We ran HSE06 on r2SCAN+rVV10 geometries on a free-standing (0001) film of 3 cation layers cut from wurtzite (P63mc) ZnO (2×2 cell, with 2 × (F⁻ added on the positive face and H⁺ added on the negative face) per 36 Å² cell) (remark: not checked against measurements; sensitive to the arrangement of H) and found that its vacuum level on the side the polarization points toward minus that on the opposite side is 1.72 eV.

We ran PBEsol on r2SCAN+rVV10 geometries on an isolated slab with 6 metal-atom layers built from bulk ferroelectric Pca21 ZrO₂ in the (001) orientation (polar axis ∥ c, 2 (O → NH)/27 Å² on each face, +/− faces defined by as-cut P) (remark: not checked against measurements; the film left that phase as it relaxed, and what it became depends on the search; sensitive to the arrangement of H) and found that its vacuum level on the side the polarization points toward minus that on the opposite side is 0.00 eV.

When an isolated slab with 8 metal-atom layers built from bulk ferroelectric Pca21 HfO₂ in the (011) orientation (polar c axis, coverage of 4 H₂O per 37 Å² on each face) is calculated with LDA on r2SCAN+rVV10 geometries (remark: not checked against measurements; some molecules are loosely bound and turn easily; sensitive to the arrangement of H), the vacuum level on the side the polarization points toward minus that on the opposite side is -1.06 eV.

When a free-standing (001) film of 6 cation layers cut from polar orthorhombic (Pca21) Hf0.5Zr0.5O2 (polar axis c, Hf and Zr in alternate planes, with 2 H2O taken up on each face per 26 Å² cell, faces named by its polarization as cut) is calculated with r2SCAN+rVV10 (remark: not checked against measurements; the film left that phase as it relaxed, and what it became depends on the search; sensitive to the arrangement of H), the vacuum level on the side the polarization points toward minus that on the opposite side is 0.00 eV.